reaction cyclo[C(CHCH3)CHCHCHCHCH]* → cyclo[C(CHCH2)CHCHCHCHCH]* + H* on Ru(0001) precovered with 2.0 CN per nm², 1.02 nm² surface supercell
functional: rev-vdW-DF2
remark: this method missed its lab check on clean surfaces' barriers
activation barrier from the adsorbed reactant: 0.70 eV
reverse activation barrier from the separately adsorbed products: 1.03 eV
energy of the transition state less that on the clean surface, both relative to the gas: -0.14 eV

SiBr3(ads) → SiBr2(ads) + Br(ads) on the Mo(111) surface
functional: rev-vdW-DF2
remark: this method missed its lab check
activation barrier from the adsorbed reactant: 0.13 eV